Calculated properties

Task: estimate the r2SCAN ΔSCF result for a Ga atom (neighbours O at 1.85, 1.93, 1.96, 1.98 and 2.12 Å; nearest metal Ga at 3.09 Å) in amorphous oxide with a metal composition of In:Ga:Zn = 2:3:1 (quenched, defect-free, sample ID 8) (remark: not checked against measurements; a learned potential made the glass).
Answer: core-level Ga 2p binding-energy shift (relative to its element's mean in the defect-free film) 0.23 eV